InGaZnO4 (amorphous, quench rate = 3 K/ps), O atom (bonded to 1 In, 1 Ga and 1 Zn; 2.95 Å from the defect) at interstitial H (charge -1; as H on metal; nearest metals Zn at 1.5 Å, Ga at 2.5 Å, Ga at 2.7 Å, In at 2.9 Å and Ga at 3.0 Å)
functional: r2SCAN
remark: such values missed their lab check; a learned potential made the glass; usually not the lowest form at this charge; includes a lasting rearrangement of the glass
¹⁷O quadrupole coupling C_Q (eQV_zz/h): 5.34 MHz
η_Q: 0.55